Formula	Space group	System	Theory	Remark	Result
tetragonal Al1 Ba1 Ga1 Se4	P4/nbm, tetragonal	-	rMS-RPBEl	-	formation energy -1.2 eV/atom
Ti2InC	P63/mmc	-	GGA-PBEsol	without LO-TO splitting	ω_max(Γ) 650 cm^-1
hexagonal Mg1 Ni1 P1	P-6m2, hexagonal	-	GGA-PBEsol	-	lowest ω_opt(Γ) (< 0 if imaginary) 203.5 cm^-1; ρ_ph(300 K) in the ab plane 8.748 μΩ·cm; c-axis electron-phonon resistivity at 300 K 20.29 μΩ·cm; electron-phonon coupling parameter 0.365; average distance an electron travels between collisions at 300 K 9.355 nm
Ti2Se	P63/mmc	on the lattice of Ti2S	HISS	-	calculated electronic band gap 0.0 eV